DFT-r2SCAN run on HfRh (Pm-3m) finished: density = 13.56 g/cm³, energy above competing phases = 71 meV/atom, cohesive energy = 6.78 eV/atom, states at Fermi level = 0.86 per eV per atom
r²SCAN+rVV10 run on tetragonal AcGaO (I4₁/amd, tetragonal) finished: density = 7.44 g/cm³, energy above competing phases = 76 meV/atom, cohesive energy = 5.49 eV/atom, states at Fermi level = 0.24 per eV per atom
r²SCAN+rVV10 run on tetragonal K₂TeI₂Br₄ (I4/m, tetragonal) finished: density = 4.05 g/cm³, energy above competing phases = 11 meV/atom, cohesive energy = 2.51 eV/atom
rev-vdW-DF2 run on RbBiF4 (P21/m) finished: density = 5.20 g/cm³, energy above competing phases = 27 meV/atom; vs measured: RbBiF4 (Fm-3m): density 6.3 g/cm³
DFT-r2SCAN run on trigonal Lu₂Rh₃Cd (P3̄m1, trigonal) finished: density = 12.15 g/cm³, energy above competing phases = -16 meV/atom, cohesive energy = 5.16 eV/atom, states at Fermi level = 0.19 per eV per atom
DFT-r2SCAN run on tetragonal Nb₂MoSnH₂ (P4₂/mmc, tetragonal) finished: density = 8.64 g/cm³, energy above competing phases = 92 meV/atom, cohesive energy = 4.53 eV/atom, states at Fermi level = 0.40 per eV per atom
r²SCAN+rVV10 run on Na5LiBi2 (Pmm2) finished: density = 4.20 g/cm³, cohesive energy = 2.02 eV/atom
DFT-r2SCAN run on tetragonal BaNi₂P₂ (I4/mmm, tetragonal) finished: density = 5.74 g/cm³, energy above competing phases = -6 meV/atom, cohesive energy = 4.50 eV/atom, states at Fermi level = 0.67 per eV per atom
r²SCAN+rVV10 run on rhombohedral GaAlSe₂ (R3m, rhombohedral) finished: density = 4.27 g/cm³, energy above competing phases = 35 meV/atom, cohesive energy = 3.80 eV/atom
DFT-r2SCAN run on NbO2 (P21/c) finished: density = 5.90 g/cm³, energy above competing phases = -22 meV/atom, cohesive energy = 6.83 eV/atom; vs measured: NbO2 (I41/a): density 5.9 g/cm³ (X-ray); NbO2 (tetragonal, I41/a): cohesive energy 6.9272 eV per atom (0 K)
DFT-r2SCAN run on hexagonal Pt₃B₂ (P6₃/mmc, hexagonal), treated as non-magnetic finished: density = 16.40 g/cm³, cohesive energy = 6.08 eV/atom, states at Fermi level = 0.14 per eV per atom
optB86b-vdW run on monoclinic Si₂H₂BrCl (Pm, monoclinic) finished: density = 2.24 g/cm³